Computed values

Calculations on tetragonal Fe2CoPtNi2 (space group P4mm) (-1.6% (110) biaxial strain) with HSE (remark: doubtful: it relaxed to a cell whose proportions differ from the given one's by over 8%) yield a density of electronic states g(E) within roughly 0.2 eV on either side of the Fermi level of 0.312 states/eV per atom, a spin polarization P close to the Fermi level of -30.97 %, a max. atomic spin moment m_s of 3.448 μB and a ⟨σ_∥⟩ (tension positive) of -0.078 GPa.
Calculations on orthorhombic ordered LaCo2As0.5P1.5 (space group Amm2) with BLYP yield a density of electronic states g(E) within roughly 0.2 eV on either side of the Fermi level of 0.682 states/eV per atom, a spin polarization P close to the Fermi level of 19.18 % and a max. atomic spin moment m_s of 0.602 μB.
With mBEEF, we obtain for rhombohedral Ge3S2SeTe3 (space group R3) a density of electronic states g(E) within roughly 0.2 eV on either side of the Fermi level of 0.462 states/eV per atom.
Calculations on Lu2CuAl3 (space group Cm) with GGA-PBEsol yield a density of electronic states g(E) within roughly 0.2 eV on either side of the Fermi level of 0.619 states/eV per atom, a G_H of 53.57 GPa, a Young's modulus (Voigt–Reuss–Hill average) of 133.7 GPa, an intraband plasma frequency ω_p (isotropic average) of 3.880 eV, a ρ_0λ averaged over transport directions of 14.23 10⁻¹⁶ Ω m² and a Poisson's ratio (Hill) of 0.248.
With BEEF-vdW, we obtain for cubic CuPd2Sn (space group Fm-3m) a density of electronic states g(E) within roughly 0.2 eV on either side of the Fermi level of 0.402 states/eV per atom and a mean Fermi velocity ⟨v_F⟩ of 8.853 10⁵ m/s.
With r²SCAN, we obtain for monoclinic Ag3PdNi (space group P2/m) (under 4 GPa pressure) a density of electronic states g(E) within roughly 0.2 eV on either side of the Fermi level of 0.516 states/eV per atom.
Calculations on ZrNiSi (space group Imma) with HISS yield a density of electronic states g(E) within roughly 0.2 eV on either side of the Fermi level of 0.455 states/eV per atom.
Calculations on cubic Sc2AuCu (space group Fm-3m) with r²SCAN yield a density of electronic states g(E) within roughly 0.2 eV on either side of the Fermi level of 0.616 states/eV per atom, a mean Fermi velocity ⟨v_F⟩ of 4.833 10⁵ m/s, an intraband plasma frequency ω_p (isotropic average) of 4.800 eV and a ρ_0λ averaged over transport directions of 11.40 10⁻¹⁶ Ω m².
With HSE, we obtain for monoclinic IrAgCu3 (space group Cm) a density of electronic states g(E) within roughly 0.2 eV on either side of the Fermi level of 0.355 states/eV per atom, a G_H of 62.82 GPa, a Young's modulus (Voigt–Reuss–Hill average) of 166.2 GPa, a Poisson's ratio (Hill) of 0.323, a longitudinal sound speed in the polycrystalline material of 4.476 km s⁻¹ and a S-wave velocity of the polycrystalline material of 2.289 km s⁻¹.
With HSE, we obtain for tetragonal Sc3ZnGa2 (space group P4/mmm) a density of electronic states g(E) within roughly 0.2 eV on either side of the Fermi level of 0.396 states/eV per atom.
Calculations on Co2Ni3Ag (space group P4/mmm) (+1.5% biaxial strain in the (001) plane, other dimensions held) with MGGAC yield a density of electronic states g(E) within roughly 0.2 eV on either side of the Fermi level of 0.894 states/eV per atom, a spin polarization P close to the Fermi level of -68.66 % and a max. atomic spin moment m_s of 2.033 μB.
With HSE, we obtain for tetragonal MoPd6Al (space group P4/mmm) a density of electronic states g(E) within roughly 0.2 eV on either side of the Fermi level of 0.253 states/eV per atom, a spin polarization P close to the Fermi level of 54.59 % and a max. atomic spin moment m_s of 1.590 μB.
Calculations on rhombohedral BaPdZn2 (space group R3m) with r²SCAN yield a density of electronic states g(E) within roughly 0.2 eV on either side of the Fermi level of 0.556 states/eV per atom, a mean Fermi velocity ⟨v_F⟩ of 5.418 10⁵ m/s, an intraband plasma frequency ω_p (isotropic average) of 5.030 eV, a Drude plasma frequency for light polarized in the basal plane of 5.703 eV, a Drude plasma frequency for light polarized along c of 3.292 eV and a ρ_0λ averaged over transport directions of 13.66 10⁻¹⁶ Ω m².
Calculations on trigonal Zn2InSb2 (space group P-3m1) with GGA-PBEsol yield a density of electronic states g(E) within roughly 0.2 eV on either side of the Fermi level of 0.309 states/eV per atom, a C11 of 74.35 GPa, a C12 of 45.38 GPa, a C13 of 32.72 GPa, a C33 of 70.48 GPa and a C44 of -0.18 GPa.
Calculations on orthorhombic PbHgSn2Se4 (space group Pmmm) with HSE yield a density of electronic states g(E) within roughly 0.2 eV on either side of the Fermi level of 0.076 states/eV per atom.
With GGA-PBEsol, we obtain for cubic La6Al2O (space group Fm-3m) (uniaxial strain ∥ [110]: -0.75%) a density of electronic states g(E) within roughly 0.2 eV on either side of the Fermi level of 1.052 states/eV per atom, a strain-induced change in total energy of 0.321 meV per atom and a uniaxial stress (+ tensile, − compressive) of -0.493 GPa.
Calculations on Cu4Ni (space group C2/m) with r²SCAN yield a density of electronic states g(E) within roughly 0.2 eV on either side of the Fermi level of 0.412 states/eV per atom, an intraband plasma frequency ω_p (isotropic average) of 6.760 eV and a ρ_0λ averaged over transport directions of 7.615 10⁻¹⁶ Ω m².
Calculations on tetragonal BaCaAlAu2 (space group I-4m2) (in the BaCaMgAu2 lattice) with HSE yield a density of electronic states g(E) within roughly 0.2 eV on either side of the Fermi level of 0.495 states/eV per atom.
With WC, we obtain for orthorhombic Ti2Pd2LiAg (space group Amm2) a density of electronic states g(E) within roughly 0.2 eV on either side of the Fermi level of 0.748 states/eV per atom.
Calculations on tetragonal SrCa2Zn (space group P4/mmm) with HSE yield a density of electronic states g(E) within roughly 0.2 eV on either side of the Fermi level of 0.694 states/eV per atom, a mean Fermi velocity ⟨v_F⟩ of 4.730 10⁵ m/s, a G_H of 11.71 GPa, a Young's modulus (Voigt–Reuss–Hill average) of 29.25 GPa, a C11 of 38.26 GPa and a C12 of 7.31 GPa.
With WC, we obtain for B2 TiRu (uniaxial strain ∥ [111]: -3%) a density of electronic states g(E) within roughly 0.2 eV on either side of the Fermi level of 0.256 states/eV per atom and a mean Fermi velocity ⟨v_F⟩ of 7.216 10⁵ m/s.
Calculations on monoclinic GeNbSi2C3Sn (space group Cm) with r²SCAN+SOC yield a density of electronic states g(E) within roughly 0.2 eV on either side of the Fermi level of 0.403 states/eV per atom.
Calculations on cubic iron monosilicide (space group Pm-3m) (+3% (001) biaxial strain) with HISS yield a density of electronic states g(E) within roughly 0.2 eV on either side of the Fermi level of 0.048 states/eV per atom, a strain-induced change in total energy of 36.41 meV per atom and a ⟨σ_∥⟩ (tension positive) of 19.08 GPa.
Calculations on tetragonal Rb2PdF5 (space group P4/mmm) (+2.4% (100) biaxial strain) with r²SCAN yield a density of electronic states g(E) within roughly 0.2 eV on either side of the Fermi level of 0.073 states/eV per atom, a strain-induced change in total energy of 5.444 meV per atom and a ⟨σ_∥⟩ (tension positive) of 1.780 GPa.
With r²SCAN+D3(BJ), we obtain for HfSnS3Te (space group P3m1) a density of electronic states g(E) within roughly 0.2 eV on either side of the Fermi level of 0.215 states/eV per atom.
Calculations on LiFe2SiP (space group I4mm) with GGA-PBEsol yield a density of electronic states g(E) within roughly 0.2 eV on either side of the Fermi level of 0.561 states/eV per atom, a G_H of 61.27 GPa, a Young's modulus (Voigt–Reuss–Hill average) of 160.7 GPa, a C11 of 220.3 GPa, a C12 of 93.85 GPa and a C13 of 105.1 GPa.
With LDA, we obtain for hexagonal dizirconium silicide (space group P6_3/mmc) a density of electronic states g(E) within roughly 0.2 eV on either side of the Fermi level of 0.391 states/eV per atom.
With WC, we obtain for tetragonal VRh (space group P4/mmm) a density of electronic states g(E) within roughly 0.2 eV on either side of the Fermi level of 1.076 states/eV per atom and a mean Fermi velocity ⟨v_F⟩ of 4.460 10⁵ m/s.
With optB88-vdW, we obtain for orthorhombic Y2Si3 (space group Imm2) a density of electronic states g(E) within roughly 0.2 eV on either side of the Fermi level of 0.341 states/eV per atom.
With HSE, we obtain for hexagonal HfReSi (space group P-62m) (in the TaReSi lattice) a density of electronic states g(E) within roughly 0.2 eV on either side of the Fermi level of 0.196 states/eV per atom.
With WC, we obtain for inverse Heusler Ti2CoGa a density of electronic states g(E) within roughly 0.2 eV on either side of the Fermi level of 0.894 states/eV per atom, a mean Fermi velocity ⟨v_F⟩ of 1.476 10⁵ m/s, a spin polarization P close to the Fermi level of 98.74 % and a max. atomic spin moment m_s of 1.058 μB.
Calculations on tetragonal YZrIr2Al (space group I-4m2) (+2.4% strain along [001], no Poisson relaxation) with r²SCAN+SOC yield a density of electronic states g(E) within roughly 0.2 eV on either side of the Fermi level of 0.628 states/eV per atom, a strain-induced change in total energy of 8.188 meV per atom and a uniaxial stress (+ tensile, − compressive) of 5.383 GPa.